{"compound": "Ge2SeTe", "space_group": "No. 31", "method": "r²SCAN+rVV10", "computed energy gap [eV]": 0.5}